## CoAuO2 [R-3m], at 300 K
r²SCAN+U results
a-axis phonon thermal conductivity κ_ph: 86 W/(m·K)
κ_L,b: 86 W/(m·K)
lattice thermal conductivity along the c axis: 47 W/(m·K)